First-principles data

According to GGA-PBEsol, monoclinic WS3 in P21/c, No. 14 has an electron effective mass of 0.39 mₑ.

At the GGA-PBEsol level, A-Gd2O3 ((0001) biaxial strain, ε = -1%) (remark: doubtful) shows an electron effective mass of 3.19 mₑ.